Simulation summary

RPBE on r2SCAN geometries gives Sn solute in zirconium(III) nitride in Fm-3m, cubic (chemical-potential range limited by precipitation of the pure elements or by vacancies forming spontaneously, without other compounds as competing phases) (remark: the same calculation in r2SCAN missed its lab check) an equilibrium activation energy for diffusion by the N vacancy mechanism, relative to its most stable site (Zr-rich limit) of 3.68 eV and an activation energy for N-vacancy-mediated diffusion at equilibrium under N-rich conditions, referenced to the most stable site of 9.59 eV.